We ran r²SCAN on TaIrCu₄ in F4̄3m, No. 216 and found that its enthalpy of formation is -0.17 eV/atom. When AlWN₃ in Ama2, No. 40 is calculated with PET-OMAD-S (machine-learned potential), the enthalpy of formation is -0.56 eV/atom. We ran r²SCAN on Na₂CdCl₂Br₂ in I4/mmm, No. 139 and found that its enthalpy of formation is -1.56 eV/atom. When HfSn₃S₆Se₂ in C2/m, No. 12 is calculated with PET-OMat-S (machine-learned potential), the enthalpy of formation is -0.61 eV/atom. When HfPtNiCu in Pmmm, No. 47 is calculated with SevenNet-0 (machine-learned potential), the enthalpy of formation is -0.60 eV/atom. We ran MS-B86bl on VMnSe₂ in P4̄m2, No. 115 (remark: doubtful: it includes the strain energy of another functional's geometry) and found that its enthalpy of formation is -0.53 eV/atom. When WPtAu in P4/nmm is calculated with MACE-MPA-0 (machine-learned potential), the enthalpy of formation is -0.11 eV/atom. When CaLa₂CuAl₃Ge₂ in Amm2, No. 38 is calculated with PET-OMat-S (machine-learned potential), the enthalpy of formation is -0.58 eV/atom. We ran HSE06 on AlNiCu₄ in P4/mmm, No. 123 and found that its enthalpy of formation is -0.03 eV/atom. We ran RPA@r2SCAN on Li₄CaN₂ in R3̄m, No. 166 and found that its enthalpy of formation is -0.31 eV/atom. We ran AM05 on CuAu₃Sn₄Sb₄ in P4̄3m, No. 215 and found that its enthalpy of formation is -0.04 eV/atom. When SbRhF₆ in R3̄, No. 148 is calculated with PBEsol, the enthalpy of formation is -1.86 eV/atom. We ran LDA on CsAgSnCl6 in P312 and found that its enthalpy of formation is -1.24 eV/atom. We ran PET-MAD-S 1.6 (machine-learned potential) on CsLi₂As in R3̄m, No. 166 and found that its enthalpy of formation is -0.72 eV/atom. When MgScAuCu in F4̄3m, No. 216 is calculated with BEEF-vdW, the enthalpy of formation is -0.47 eV/atom. We ran PET-OMat-S (machine-learned potential) on Cu₄TiSe₄ in I4̄2m, No. 121 and found that its enthalpy of formation is -0.48 eV/atom.